compound & system & method & remark & result \\
\hline
C4* (star) → CCC* + C* on Rh(211) & star-C4: three bare carbon atoms around a fourth & rev-vdW-DF2 & this method missed its lab check & activation barrier from the adsorbed reactant 0.41 eV \\
splitting of chemisorbed MoCl$_4$ into adsorbed MoCl$_3$ and a chlorine adatom on Si-terminated Mo$_3$Si(110) & - & RPBE//rev-vdW-DF2 & it probably has a faster way to split & activation barrier from the adsorbed reactant 0.19 eV; energy of the transition state relative to the gas-phase reactant -1.25 eV \\
Ti(HBr)(NH$_2$)Br* → Ti(NH$_2$)Br* + HBr* on N/Ti-terminated TiN(100) & - & rev-vdW-DF2 & this method missed its lab check; freeing the products takes more than this barrier; a reactant or product has no intact minimum & activation barrier from the adsorbed reactant 0.12 eV \\
splitting of chemisorbed SiI$_2$ into adsorbed SiI and an iodine adatom on Si-terminated TaSi$_2$(10$\bar{1}$2) & - & optB88-vdW//rev-vdW-DF2 & the same calculation in rev-vdW-DF2 missed its lab check & activation barrier from the adsorbed reactant 0.01 eV; energy of the transition state relative to the gas-phase reactant -2.18 eV \\
reaction TiCpCl2* → TiCl2* + (Cp)* on Al-terminated γ-TiAl(110) & - & optB88-vdW//rev-vdW-DF2 & the same calculation in rev-vdW-DF2 missed its lab check & activation barrier from the adsorbed reactant 1.35 eV \\
the reaction CH3NH2* → CH2NH2* + H* on Al/Co-terminated CoAl(110) & - & rev-vdW-DF2 & this method missed its lab check & activation barrier from the adsorbed reactant 0.78 eV; energy of the transition state relative to the gas-phase reactant -0.33 eV \\
SiCl$_2$OC(CH$_3$)(CHC(CH$_3$)(O))_ad → acac_ad + SiCl$_2$_ad on RhSi(011) (MnP prototype, Si termination, b < a < c) & acac: acetylacetonate & rev-vdW-DF2 & this method missed its lab check; the saddle has no imaginary mode on a rigid slab & activation barrier from the adsorbed reactant 0.99 eV \\
reaction Ru(EtCp)(dmpd)* → Ru(cyclo[C(CHCH3)CHCHCHCH])(dmpd)* + H* on Ru(0001) precovered with 1.3 (EtCp) per nm² & 1.59 nm² cell, dmpd: 2,4-dimethylpentadienyl & optB88-vdW//rev-vdW-DF2 & the same calculation in rev-vdW-DF2 missed its lab check on clean surfaces' barriers & activation barrier from the adsorbed reactant 0.57 eV; energy of the transition state less that on the clean surface, both relative to the gas 0.33 eV \\
SiH$_2$N(CH$_3$)$_2$(ads) → SiHN(CH$_3$)$_2$(ads) + H(ads) on C54-TiSi$_2$(131) (Si/Ti termination, a < b < c) & - & optB88-vdW//rev-vdW-DF2 & the same calculation in rev-vdW-DF2 missed its lab check & activation barrier from the adsorbed reactant 0.83 eV \\
rearrangement of adsorbed Ta(NH$_2$)Br$_3$ to adsorbed Ta(HBr)(NH)Br$_2$ on the N-terminated (10$\bar{1}$1) surface of ε-TaN & - & r2SCAN+rVV10//rev-vdW-DF2 & the same calculation in rev-vdW-DF2 missed its lab check; only an estimate, as no saddle converged & activation barrier from the adsorbed reactant 1.94 eV \\
Mo(NH$_2$)Br$_4$* dissociation to MoBr$_4$* + NH$_2$* on β-Mo$_2$N(001) (Mo/N termination) & - & optB88-vdW//rev-vdW-DF2 & the same calculation in rev-vdW-DF2 missed its lab check & activation barrier from the adsorbed reactant 0.80 eV \\
CNH_ads → CN_ads + H_ads on silicon-terminated tetragonal WSi$_2$(112) & - & RPBE//rev-vdW-DF2 & the surface itself rearranges & activation barrier from the adsorbed reactant 0.80 eV \\
surface reaction AlH(N(CH$_3$)$_3$)(ads) → Al(N(CH$_3$)$_3$)(ads) + H(ads) on RhAl(110) with Al/Rh termination & - & RPBE//rev-vdW-DF2 & - & activation barrier from the adsorbed reactant 0.03 eV \\
CH$_2$NH$_2$(ads) → CH$_2$NH(ads) + H(ads) on NiSi(111) with mixed Ni/Si termination & - & rev-vdW-DF2 & this method missed its lab check & activation barrier from the adsorbed reactant 0.68 eV \\
SiC_ad → C$_{ad}$ + Si_ad on the (321) surface of Mo & - & optB88-vdW//rev-vdW-DF2 & the same calculation in rev-vdW-DF2 missed its lab check & activation barrier from the adsorbed reactant 0.59 eV \\
H transfer to the surface, SiHOC(CF$_3$)(CHC(CF$_3$)(O))* → SiOC(CF$_3$)(CHC(CF$_3$)(O))* + H*, on Ir(111) & - & RPBE//rev-vdW-DF2 & - & activation barrier from the adsorbed reactant 0.28 eV \\